formula, symmetry, case, functional, remark, result
Rh₂In₃, #164, -, vdW-DF-cx, without LO-TO splitting, highest Γ-point phonon frequency 200 cm^-1
CuBiSe₂, #160, -, r²SCAN, doubtful: the gap is so narrow that the bands may be crossed or inverted, calculated bandgap energy 0.03 eV
Mg₂CdHg₄S₇, #160, +0.5% (0001) biaxial strain, HSE06, -, calculated smallest direct gap 1.090 eV; strain energy 0.403 meV/atom; mean biaxial stress (tension positive) 0.517 GPa
ordered In₀.₅Al₂.₅N₂P, #146, -, r²SCAN, -, volume per atom 15.0 Å3/atom
BaRhGeSi₂, #107, -, HSEsol, -, lowest Γ-point phonon frequency excluding acoustic modes (imaginary reported as negative) 123.4 cm^-1
Mg₂Pb₃S₃Se₂, #166, -2% (101̄0) biaxial strain, MACE-MPA-0 (machine-learned potential), without LO-TO splitting, highest Γ-point phonon frequency 290 cm^-1
Pt₂B, #194, +0.75% (0001) biaxial strain, r²SCAN, -, lattice parameter a 2.948 Å; lattice parameter c 10.28 Å; mass per unit volume 17.22 g/cc; average nearest-neighbor distance ⟨d_NN⟩ 2.188 Å; shortest B nearest-neighbour distance 2.188 Å; longest B bond length in the first coordination shell 2.188 Å
SrAuSb, #187, -1.6% axial strain in the [112̄0] direction, BEEF-vdW, -, calculated bandgap energy 0.00 eV
LaIn2Al2, I4/mmm, -, SCAN, doubtful: it includes the strain energy of another functional's geometry, E_f -0.41 eV atom⁻¹
ordered Cd₀.₇₅Hg₀.₂₅Se₀.₂₅Te₀.₇₅, #160, -, PBEsol, -, lowest Γ-point phonon frequency excluding acoustic modes (imaginary reported as negative) 19.91 cm^-1
Sm₂Rh₆BC, #225, -, PBEsol, -, net magnetization 0.98 μB per atom
ordered Sr₀.₂₅Ca₀.₇₅Te₀.₅S₀.₅, #65, -, PBEsol, -, calculated bandgap energy 1.67 eV
VPd₅Zn, #123, -, r²SCAN, -, mean density of states in a window of roughly ±0.2 eV centred on E_F 0.361 states/eV per atom
ordered Al₀.₅In₀.₅SiS₃, #8, "uniaxial [100] strain of +2.4%, laterally clamped", HISS, -, calculated bandgap energy 2.27 eV
Ti₂RuZn, #123, "uniaxial [001] strain of +2%, laterally clamped", PBEsol, -, lowest Γ-point phonon frequency excluding acoustic modes (imaginary reported as negative) 149.9 cm^-1
ZnSiN2, I-42d, at 3 GPa, PBEsol, without LO-TO splitting, highest Γ-point phonon frequency 899 cm^-1
AgCuBi, #107, -, PBEsol, -, mean density of states in a window of roughly ±0.2 eV centred on E_F 0.286 states/eV per atom; average v_F 10.78 10⁵ m/s
AlBN₂, #156, at 6 gigapascals, PBEsol+D3, -, volume per atom 8.0 Å3/atom
Sr₂Mg₂ZnAg₃Si₄, #8, -, HISS, -, calculated bandgap energy 0.00 eV
ordered ScHf₀.₅Zr₀.₅NO₂, #5, -, rev-vdW-DF2, doubtful: it includes the strain energy of another functional's geometry, E_f -2.91 eV atom⁻¹
TaCuGe₂, #123, -, r²SCAN, -, E_f 0.13 eV atom⁻¹
Hf₂TiSe₄Te₂, #12, -, vdW-DF3-opt2, -, E_f -1.09 eV atom⁻¹
SrCaAuZn, #38, -, PBEsol, -, mean density of states in a window of roughly ±0.2 eV centred on E_F 0.652 states/eV per atom; average v_F 4.129 10⁵ m/s; arithmetic mean of the Voigt and Reuss shear moduli 16.02 GPa; Hill-averaged Young's modulus 42.09 GPa; orientationally averaged unscreened plasma frequency 3.899 eV; orientation-averaged ρλ product 18.71 10⁻¹⁶ Ω m²
TiMoSiC₃, #156, -, r²SCAN, without LO-TO splitting, highest Γ-point phonon frequency 773 cm^-1